ωB97X-D3(BJ) run on the transition state of the gas-phase oxidative addition Ru(CO)3 + HF → RuHF(CO)3, singlet path finished: F-H distance (breaking bond) = 1.26 Å, F-H Mayer bond order (breaking bond) = 0.38, Ru-F distance (forming bond) = 2.13 Å, Ru-F Mayer bond order (forming bond) = 0.32, Ru-H distance (forming bond) = 1.65 Å, Ru-H Mayer bond order (forming bond) = 0.58
RPBE-D3//r2SCAN+rVV10 run on acetylacetone (enol) adsorbed on bare α-Al2O3(1-102), 0.82 intact molecules per nm² (remark: at best metastable, as a reacted form is lower in r2SCAN+rVV10) finished: adsorption energy (negative if bound) = -1.65 eV
rev-vdW-DF2 run on SiH2I on Si-terminated NbSi2(10-12) with a preadsorbed N(CH3)2 density of 3.9 × 10¹⁴ cm⁻², cell cross-section 1.53 nm^2 (remark: this method missed its lab check on clean surfaces; the layer rearranges into a higher form than its reference, and a lower one may exist) finished: formation energy (against SiH4(g), HI(g) and H2(g)) = -1.42 eV
PW6B95-D3(BJ)//ωB97X-D3(BJ) run on gas-phase ligand exchange Ni(acac)2 + AlH(CH3)2 → NiH(acac) + Al(acac)(CH3)2, acac: acetylacetonate (remark: not checked against measurements; a ground state's spin is unsure) finished: reaction enthalpy at 298 K = -88.6 kJ/mol
HSE06 on r2SCAN geometries run on In-Ga-Zn oxide (amorphous, 5:1:3 metal atomic ratio), Zn atom (bonded to 3 O; to 4 O without the defect; 3.60 Å from the defect) at interstitial H (charge -1; as a hydroxyl; nearest metals In at 2.3 Å, Zn at 2.5 Å, In at 2.5 Å, In at 2.7 Å and Zn at 3.0 Å) (remark: such values missed their lab check; a learned potential made the glass; metals trap two of the electrons, and in HSE06 such forms are almost never as stable as charge +1; includes a lasting rearrangement of the glass) finished: quadrupole coupling C_Q of ⁶⁷Zn = 19.6 MHz
HSE06 on r2SCAN geometries run on In-Ga-Zn oxide (amorphous, 4:1:1 metal atomic ratio), O atom (bonded to 3 In and 1 Ga; 3.45 Å from the defect) at an O vacancy (charge 0; the missing O was bonded to 3 In and 2 Zn; nearest metals In at 1.5 Å, In at 2.3 Å, In at 2.4 Å, Zn at 2.4 Å and Zn at 2.5 Å) (remark: such values missed their lab check; a learned potential made the glass) finished: quadrupole coupling C_Q of ¹⁷O = -1.47 MHz
DFT-r2SCAN run on Si3Ge (P-4m2) with Al on 0.521% of the Si sites (1.9×10²⁰ cm⁻³), ordered alloy, periodic array of neutral dopants, site beside 2 Si and 2 Ge, at the undoped r2SCAN lattice, site symmetry mm2 (remark: not checked against measurements; another form is close in energy, and other methods may prefer it) finished: change from spin-orbit coupling in the Fermi level's depth in the band (undoped host with as many holes in rigid bands) = 0.035 eV
DFT-r2SCAN run on monoclinic HfO2, S_O–Lu_Hf pair, charge -1, on the O site with 3 Hf at 2.04 to 2.14 Å, atom: S with 4 Hf at 2.37 to 3.16 Å, 1 Lu at 2.63 Å and 8 O at 2.66 to 3.00 Å, part of the defect finished: Bader charge of S (ground state) = -1.16 e
DFT-PBEsol run on Si(110) surface with all other sites capped by H, band of the Si-H stretch of SiH bonded to three Si (4 modes per cell) beside the reacting site before the step GeCl4(g) → GeCl3* + Cl* (at two bonded surface atoms (bare Si and bare Si)), supercell cross-section 1.3 nm² finished: harmonic wavenumber (intensity-weighted mean) = 2077 cm-1
DFT-r2SCAN run on BeTe in F-43m, No. 216, [111] tensile deformation with full transverse and shear relaxation finished: transverse strain (perpendicular to the load and to [1-10], at 1% tensile strain) = -0.2 %, transverse strain (perpendicular to the load and to [1-10], at 2.5% tensile strain) = -0.4 %, transverse strain (perpendicular to the load and to [1-10], at 5% tensile strain) = -0.7 %, transverse strain (perpendicular to the load and to [1-10], at 7.5% tensile strain) = -1.0 %, transverse strain (perpendicular to the load and to [1-10], at 10% tensile strain) = -1.2 %, transverse strain (perpendicular to the load and to [1-10], at 12.5% tensile strain) = -1.3 %
HSE06 on r2SCAN geometries run on amorphous In-Ga-O with In:Ga = 3:1, In atom (bonded to 5 O at 2.07 to 2.25 Å), defect-free quenched configuration #7 (remark: such values missed their lab check, which had only other elements; a learned potential made the glass; the sign means little, as η is near 1) finished: quadrupole coupling C_Q of ¹¹⁵In = 202 MHz
DFT-r2SCAN run on InGaZnO4 in the amorphous state, Zn atom (neighbours O at 1.94, 1.98, 2.14 and 2.19 Å; nearest metal Ga at 2.70 Å; 6.2 Å from the defect) at an O vacancy holding one H (charge 0; as H on metal; the missing O was bonded to 1 In, 2 Ga and 1 Zn; nearest metals Ga at 1.8 Å, Zn at 2.1 Å, In at 2.3 Å, Ga at 2.4 Å and In at 3.3 Å) (remark: a learned potential made the glass; it may ionize in a larger cell; this form is never the stable one in HSE06) finished: net s spin on the atom (in its PAW sphere) = 0.031 electrons, net p spin on the atom (in its PAW sphere) = 0.028 electrons, net d spin on the atom (in its PAW sphere) = 0.010 electrons
DFT-HSE06 run on cubic Y2O3 in Ia-3, No. 206, V_O–Ge_Y pair, charge 0, spin 1/2, on the Y site with 6 O at a mean 2.28 Å, about C1 symmetry, nucleus: O with 1 Ge at 1.92 Å and 3 Y at 2.32 to 2.43 Å, 1.92 Å from the atom with the most spin (remark: this charge is never the stable one) finished: isotropic ¹⁷O hyperfine coupling a = -10.7 MHz, axial ¹⁷O hyperfine coupling b (A∥ = a + 2b) = -7.64 MHz, quadrupole coupling eQVzz/h of ¹⁷O = -3.10 MHz, field-gradient asymmetry η = 0.30, net spin on the atom (in its Voronoi cell) = 0.043 electrons, net s spin on the atom (in its PAW sphere) = 0.001 electrons
r2SCAN+rVV10//rev-vdW-DF2 run on Al(CH3)F* → Al(CH3)* + F* on Al/Rh-terminated RhAl(110) with 6.9 Al(CH3) per nm² already adsorbed, cell cross-section 1.01 nm^2 (remark: the same calculation in rev-vdW-DF2 missed its lab check on clean surfaces' barriers; the layer rearranges into a higher form than its reference, and a lower one may exist; an adsorbed state may be short-lived; the saddle has no imaginary mode on a rigid slab; the surface itself rearranges) finished: activation barrier from the adsorbed reactant = 1.80 eV
r2SCAN with HSE06 band edges + a polaron self-interaction correction run on rutile GeO2, Ca_Ge defect (remark: the host's gap may be too narrow) finished: transition level above valence band (-1/-2) = 1.35 eV, transition level below conduction band (-1/-2) = 2.40 eV
TASK on r2SCAN+rVV10 geometries run on 2H-MoS2 (P63/mmc) with N on 1.56% of the S sites (5.8×10²⁰ cm⁻³), bulk layered crystal, periodic array of neutral dopants, at the undoped r2SCAN+rVV10 lattice, no spin-orbit coupling (remark: not checked against measurements) finished: Fermi level below the valence band edge (undoped host with as many holes in jellium) = 0.334 eV